Computed values

## Cl⁺ + Ir + 2e⁻ channel in the electron ionization of gas-phase IrCl
r²SCAN-D4//ωB97X-D3(BJ) results
remark: not checked against measurements
thermochemical threshold energy at 0 K: 16.74 eV

## wurtzite GaN co-doped with Li (12.5% of cation sites) and Nb (12.5% of cation sites), cell and ions relaxed to zero stress, one Ga<sub>36</sub>Li<sub>6</sub>Nb<sub>6</sub>N<sub>48</sub> SQS cell, single ferroelectric domain
HSE06 hybrid DFT results
remark: not checked against measurements
piezoelectric constant e31: -0.54 C/m²
piezoelectric constant e15: -0.17 C/m²
piezoelectric constant e31,f of a clamped film: -0.33 C/m²

## ethylenediamine-assisted hydrolysis of the Si–O bond in Si(OSiH<sub>3</sub>)<sub>2</sub>(OH)-OSiH<sub>3</sub> (SiO<sub>2</sub> cluster model) in aqueous solution, 3 additional explicit H₂O, etchant at 1 mol L⁻¹, associative reaction path
PBE0-D3(BJ)/SMD//B3LYP-D4 results
remark: this method missed its lab check
Gibbs energy barrier at 25 °C (largest rise from the reactants or any minimum reached first): 52.4 kJ/mol
log10 of the Eyring rate per bond in s⁻¹ (25 °C, 1 mol/L of etchant): 3.6

## amorphous InGaZnO4, O atom (bonded to 2 Ga and 2 Zn; to 2 Ga and 1 Zn without the defect; 3.40 Å from the defect) at interstitial H (charge +1; as a hydroxyl; nearest metals Zn at 2.5 Å, In at 2.6 Å, Ga at 3.0 Å, In at 3.0 Å and In at 3.2 Å)
HSE06 on r²SCAN geometries results
remark: such values missed their lab check; a learned potential made the glass; includes a lasting rearrangement of the glass; the sign means little, as η is near 1
quadrupole coupling C_Q of ¹⁷O: -2.56 MHz

## bare AlN (10-10) substrate, surface N atom (bonded to 3 Al, and to Si of the adsorbate; 0.2 Å above the adsorbate-free surface's top heavy atom) beside reacted SiMe3Cl (split into C3H9Si (on Al and N) and Cl (on Al)), θ = 1.08 nm⁻²
r²SCAN on r²SCAN+rVV10 geometries results
remark: other products may be lower
Bader charge of N (ground state): -2.38 e
Bader charge of N (with the core hole, counting its charge): -1.77 e

## ruthenium (P6<sub>3</sub>/mmc, No. 194), step edge parallel to [-12-10] between (10-10) terraces, one-layer step derived from non-reconstructed vicinal (20-21), 8.5 Å terraces capped by a narrowly spaced plane pair, energetically preferred edge termination at the PBEsol level, its lowest-coordination site being Ru with 8 nearest neighbors
r²SCAN+rVV10 on rescaled PBEsol geometries results
remark: such dipoles came out smaller than the few measured ones
step dipole moment per period (positive if it lowers the work function): -0.049 D

## indium gallium oxide (amorphous, 3 In per 1 Ga), In atom (bonded to 6 O; 3.82 Å from the defect) at an O vacancy (charge +2; the missing O was bonded to 1 In and 2 Ga; nearest metals Ga at 2.0 Å, Ga at 2.1 Å, In at 2.2 Å, Ga at 3.2 Å and In at 3.2 Å)
HSE06 on r²SCAN geometries results
remark: such values missed their lab check, which had only other elements; a learned potential made the glass
quadrupole coupling C_Q of ¹¹⁵In: 235 MHz

## gas-phase dissociation CHF2CH2 → CH2=CF2 + H, parent molecule: 2,2-difluoroethyl radical
B2GP-PLYP-D3(BJ)//ωB97X-D3(BJ) results
remark: not checked against measurements
bond dissociation energy at 0 K: 1.51 eV